* monoclinic NbZr2C2 (space group C2/m, #12): DFT-r2SCAN elastic constant C44 82.2 GPa, elastic constant C55 122 GPa, elastic constant C66 110 GPa, elastic constant C15 38.9 GPa, elastic constant C25 15.5 GPa, elastic constant C35 -15.7 GPa
* SrCaPtAu (space group F-43m): DFT-r2SCAN interband part of Im ε(ω) at a photon energy of 0.5 eV 1.6, interband part of Im ε(ω) at a photon energy of 0.75 eV 0.87, interband part of Im ε(ω) at a photon energy of 1 eV 1.8, interband part of Im ε(ω) at a photon energy of 1.25 eV 3.3, interband part of Im ε(ω) at a photon energy of 1.5 eV 6.9, interband part of Im ε(ω) at a photon energy of 2 eV 21
* orthorhombic GaAsO4 (space group Cmcm, #63): r2SCAN shifted to the HSE06 gap index of refraction along a at a wavelength of 589 nm 1.84, RI at 589 nm (along b) 1.85, index of refraction along c at a wavelength of 589 nm 1.87
* InAl3(BO3)4 (space group R32): DFT-r2SCAN elastic constant C11 469 GPa, elastic constant C12 178 GPa, elastic constant C13 93.6 GPa, elastic constant C33 290 GPa, elastic constant C44 77.0 GPa, elastic constant C14 19.0 GPa